* Cu2LuO4 [I4_1/a]: r2SCAN meta-GGA G-modulus 76 GPa, E 200 GPa
* Fe3TaO6 [P1]: r²SCAN+U magnetization M 0.30 μ_B/atom
* Sr2AuP2O8 [C2/m]: r2SCAN meta-GGA magnetization M 0.00 μ_B/atom
* Ta5Ge3N [P6_3/mcm]: r2SCAN meta-GGA formation energy -0.56 eV atom⁻¹
* Ba5B2O6Te2 [P-6m2]: DFT (PBE) formation energy -2.42 eV atom⁻¹
* PdMnSb [P4/nmm]: r2SCAN meta-GGA energy by which FM order is favored over the best competing order 51 meV per magnetic atom
* C10H10O2S2 [P-1]: r²SCAN+D4 calculated Eg^dir 1.25 eV
* Gd8Mg5Ni4 [P2/m]: r2SCAN meta-GGA average volume per atom 25.3 Å³/atom
* GaPtZrLi [F-43m], start: r²SCAN: G₀W₀@r²SCAN lowest direct r2SCAN+G0W0 bandgap 2.13 eV, minimum direct gap minus fundamental gap from G0W0 on top of r2SCAN 0.44 eV
* Al2PdEu [Cmcm]: r2SCAN meta-GGA average volume per atom 21.0 Å³/atom
* CuMnP [P4/nmm]: r²SCAN+rVV10 average volume per atom 13.1 Å³/atom
* BiTeI [Pnma]: r²SCAN+D3 average volume per atom 37.3 Å³/atom